1. AuScO2 in R-3m: PBEsol+U elastic constant C13 118.4 GPa, elastic constant C33 385.0 GPa, elastic constant C44 19.10 GPa, Poisson's ratio (Hill average) 0.367, longitudinal speed of sound in a polycrystal 4.990 km/s, transverse speed of sound in a polycrystal 2.291 km/s
2. KLiNb2S6 in R3: DFT (PBEsol) elastic constant C13 8.57 GPa, elastic constant C33 28.05 GPa, elastic constant C44 4.64 GPa, Poisson's ratio (Hill average) 0.284, longitudinal speed of sound in a polycrystal 3.752 km/s, transverse speed of sound in a polycrystal 2.062 km/s